Simulation summary

| formula | case | functional | remark | result |
|---|---|---|---|---|
| (100) silicon substrate, originally bare with buckled dimers in a p(2×2) pattern, that has taken up 6.8 × 10¹⁴ HF/cm² | recoil ejection of H from the surface, H recoil perpendicular to and away from the surface, site 1.88 Å below the outermost atom, 1 H–Si surface bond, cell area 1.18 nm², 0 K | r2SCAN molecular dynamics | not checked against measurements | outward kinetic energy left to the H once it has escaped (estimated after a recoil of 3.729 eV) 0.14 eV; outward kinetic energy left to the H once it has escaped (estimated after a recoil of 5.211 eV) 1.63 eV |
| H-modified W(110) (1.2 H nm⁻² added to the bare surface) | recoil ejection of H from the surface, outward normal impulse on an outermost hydrogen atom bound to the surface via 3 tungsten neighbors, 0.85 nm² simulation cell at 0 K | r2SCAN molecular dynamics | not checked against measurements | outward kinetic energy left to the H once it has escaped (estimated after a recoil of 3.276 eV) 0.08 eV; outward kinetic energy left to the H once it has escaped (estimated after a recoil of 4.728 eV) 1.55 eV |
| Si0.5Ge0.5(100)-(2×1), with one H on each dimer atom | recoil ejection of H from the surface, kick 50° from the outward normal at a random open azimuth to the H atom, which has 1 H-Ge bond to the surface and is outermost, 1.22 nm² cell at 0 K | r2SCAN molecular dynamics | not checked against measurements | outward kinetic energy left to the H once it has escaped (estimated after a recoil of 4.046 eV) 0.03 eV; outward kinetic energy left to the H once it has escaped (estimated after a recoil of 4.269 eV) 0.10 eV; outward kinetic energy left to the H once it has escaped (estimated after a recoil of 5.46 eV) 0.49 eV; outward kinetic energy left to the H once it has escaped (estimated after a recoil of 7.371 eV) 1.22 eV |